Calculated properties

6H-perovskite Ba3ZnRu2O9 by r²SCAN => hole mass (in the ab plane) 8.7 m_e, hole mass (along c) 3.5 m_e
Rb2PdI3Br [Amm2, No. 38] by r²SCAN+rVV10 => hole mass (along c) 1.5 m_e, hole mass (along a) 1.6 m_e, hole mass (along b) 1.7 m_e
BaAg2SnSe4 [Ama2, No. 40] by r²SCAN+rVV10 => hole mass (along a) 0.41 m_e, hole mass (along c) 2.5 m_e, hole mass (along b) 2.6 m_e
K4BeBi2 [R-3m, No. 166] by r²SCAN+rVV10 => hole mass (in the ab plane) 2.9 m_e, hole mass (along c) 13 m_e
AgCrS2 [R-3m] by r²SCAN => hole mass (in the ab plane) 1.8 m_e, hole mass (along c) 1.4 m_e
CsUV3O11 [P21/c] by r²SCAN+rVV10 => hole mass (along c) 1.6 m_e, hole mass (along b) 1.8 m_e
FrSbTeO6 [Imma, No. 74] by r²SCAN => hole mass (along a) 1.6 m_e, hole mass (along c) 3.1 m_e, hole mass (along b) 6.1 m_e
KIBr4 [I4/mcm, No. 140] by r²SCAN+rVV10 => hole mass (in the ab plane) 13 m_e, hole mass (along c) 5.0 m_e
Sr(NO2)2·H2O [P2_1, No. 4] by r²SCAN => hole mass (at 3° from c) 33 m_e
C16H26FeSe2Si2 [P-1, No. 2] by r²SCAN+rVV10 => hole mass (at 3° from a) 48 m_e
KNa2BN2 [I4/mmm] by r²SCAN => hole mass (in the ab plane) 2.7 m_e, hole mass (along c) 2.7 m_e
C24H12Br2O6 [P-1] by r²SCAN+rVV10 => hole mass (at 20° from c) 2.4 m_e, hole mass (at 22° from the normal to the bc plane) 12 m_e, hole mass (at 14° from b) 17 m_e
CdCl2·H2O [Cmcm, No. 63] by r²SCAN+rVV10 => hole mass (along a) 1.6 m_e, hole mass (along b) 2.6 m_e, hole mass (along c) 3.3 m_e
CaCF [C2/m] by r²SCAN => hole mass (at 5° from a) 8.8 m_e, hole mass (along b) 10 m_e
Ba2LaCu2TaO8 [P4/mmm, No. 123] by r²SCAN => hole mass (in the ab plane) 0.44 m_e
NH4Y(C2O4)(SO4)·H2O [P2_1/c, No. 14] by r²SCAN+rVV10 => hole mass (at 4° from a) 7.0 m_e, hole mass (along b) 45 m_e